First-principles data

ωB97M-V//ωB97X-D3(BJ) run on the gas-phase dissociative electron attachment e⁻ + EtOH → C2H5 + OH⁻, parent molecule: ethanol (remark: not checked against measurements) finished: minimum energy thermochemically required for the reaction at 0 K = 2.26 eV
CCSD(T)//ωB97X-D3(BJ) run on gas-phase ion-pair formation e⁻ + AlMe(NEtMe) → AlMe⁺ + NEtMe⁻ + e⁻ (remark: not checked against measurements) finished: minimum energy thermochemically required for the reaction at 0 K = 9.60 eV
ωB97M-V//ωB97X-D3(BJ) run on gas-phase dissociative electron attachment e⁻ + RuCp(SiH3)(CO)2 → Ru(SiH3)(CO)2⁻ + Cp (remark: not checked against measurements) finished: minimum energy thermochemically required for the reaction at 0 K = 2.78 eV
B2GP-PLYP-D3(BJ)//ωB97X-D3(BJ) run on the gas-phase dissociative electron attachment e⁻ + CF3CF2CH3 → C2F5 + CH3⁻, parent molecule: 1,1,1,2,2-pentafluoropropane (remark: not checked against measurements) finished: minimum energy thermochemically required for the reaction at 0 K = 4.19 eV
CCSD(T)//ωB97X-D3(BJ) run on dissociative electron attachment to gas-phase ReOBr yielding O⁻ and ReBr (remark: not checked against measurements; some of this molecule's thresholds have a large triples correction; includes a large, rough spin-orbit shift; a ground state's spin is unsure) finished: minimum energy thermochemically required for the reaction at 0 K = 5.25 eV
B2GP-PLYP-D3(BJ)//ωB97X-D3(BJ) run on gas-phase dissociative ionization e⁻ + C6F14 → n-C3F7⁺ + n-C3F7 + 2 e⁻, parent molecule: perfluorohexane (remark: this method's mean absolute error is over its lab check's limit) finished: minimum energy thermochemically required for the reaction at 0 K = 12.65 eV
PBE0-D3(BJ)//ωB97X-D3(BJ) run on Cl⁺ fragment ion production via e⁻ + AlCl2(OCH2CF3) → AlCl(OCH2CF3) + Cl⁺ + 2e⁻ in the gas phase (remark: not checked against measurements) finished: minimum energy thermochemically required for the reaction at 0 K = 17.93 eV
ωB97M-V//ωB97X-D3(BJ) run on gas-phase electron-impact dissociative ionization e + RhBr(CO)3 → RhBr(CO)2⁺ + CO + 2e (remark: not checked against measurements) finished: minimum energy thermochemically required for the reaction at 0 K = 10.37 eV
PBE0-D3(BJ)//ωB97X-D3(BJ) run on the gas-phase dissociative ionization e⁻ + Zn(SiH3) → Zn⁺ + SiH3 + 2 e⁻ (remark: not checked against measurements) finished: minimum energy thermochemically required for the reaction at 0 K = 9.98 eV
PBE0-D3(BJ)//ωB97X-D3(BJ) run on Cl atom elimination from RuCl2(OH) upon gas-phase electron capture to leave the RuCl(OH)⁻ anion (remark: not checked against measurements; a ground state's spin is unsure) finished: minimum energy thermochemically required for the reaction at 0 K = 0.81 eV
CCSD(T)//ωB97X-D3(BJ) run on gas-phase dissociative ionization e⁻ + SnMeBr → SnBr + CH3⁺ + 2 e⁻ (remark: not checked against measurements) finished: minimum energy thermochemically required for the reaction at 0 K = 12.15 eV
r2SCAN-D4//ωB97X-D3(BJ) run on Cl atom elimination from SnCl4 upon gas-phase electron capture to leave the SnCl3⁻ anion (remark: not checked against measurements) finished: minimum energy thermochemically required for the reaction at 0 K = -0.51 eV